| Formula | Space group | Case | Functional | Remark | Result | lab value |
|---|---|---|---|---|---|---|
| SbGaP2 | P3m1 | - | WC | - | DOS within ~0.2 eV of EF 0.351 states/eV per atom | - |
| Ge4S2SeTe | Cm | - | GGA-PBEsol | - | a-axis lattice constant 13.48 Å; b 3.915 Å; c lattice constant 6.709 Å; density 5.322 g/cm³; avg. NN distance rNN 2.572 Å; ∠(a, c) of the conventional cell 98.46 deg | - |
| CdNiV2O6 | P1 | - | PBE+U | - | net magnetic moment μ 0.40 Bohr magnetons per atom | - |
| CuPdOSe | Cm | - | DFT-LDA | - | density 7.995 g/cm³; avg. NN distance rNN 2.052 Å; a-axis lattice constant 5.283 Å; b 3.039 Å; c lattice constant 7.079 Å; ∠(a, c) of the conventional cell 104.5 deg | - |
| Ag6MnO5 | Cmcm | - | PBE+U | - | net magnetic moment μ 0.00 Bohr magnetons per atom | - |
| ordered AlP0.8As0.2 | I-4m2 | - | LAK | doubtful | average electron effective mass 0.38 m_0 | - |
| rock salt NaF | Fm-3m | +2% uniaxial strain along [110], other dimensions held | PBE0@PBE | - | calculated electronic band gap 8.89 eV | unstrained NaF (NaCl structure, Fm-3m): band gap = 11.6 eV |
| CsVI3 | P6_3/mmc | no spin | r²SCAN | - | relative energy vs. FM start 2180 meV per V atom | - |
| MgO | Fm-3m | +4.5% biaxial strain in the (111) plane | GGA-PBE | - | static dielectric constant ε0 14.9 | unstrained MgO (Fm-3m): static permittivity = 9.65 |
| NbW3S7Se | Pm | -2% biaxial strain in the (001) plane | PBE+D3(BJ) | - | average volume per atom 17.3 A^3/atom | - |
| HoVB4 | Pbam | - | GGA-PBE | - | E_f -0.72 eV atom⁻¹ | - |
| Cu2SnP2Cl2 | Fmm2 | - | PBE+D3(BJ) | - | density 4.364 g/cm³; avg. NN distance rNN 2.334 Å; a-axis lattice constant 6.111 Å; b 7.870 Å; c lattice constant 11.98 Å; ⟨d⟩ from the Sn site to its 4 NNs 2.717 Å | - |
| AlB5N6 | P-62m | at 1.5 GPa | PBE+D3(BJ) | - | hole effective mass mh* harmonically averaged over directions 0.885 m_0 | - |
| CuGa5Se8 | P-42m | -2.4% uniaxial strain along [110] | GGA-PBEsol | - | calculated electronic band gap 0.37 eV | - |
| TlAlF4 | I4/mcm | - | rSCAN | - | calculated electronic band gap 4.60 eV | - |
| Sn2SSe | - | sheet | GGA-PBEsol | - | avg. NN distance rNN 2.625 Å; thickness d from the bottommost to the topmost atom 2.763 Å; a-axis lattice constant 4.133 Å; b 4.229 Å; mean first-shell distance ⟨R⟩ for the Sn site 2.826 Å | - |